GeMo3Si5 in Cm
functional: DFT (PBEsol)
mean distance from Mo to its 10 nearest neighbours: 2.622 Å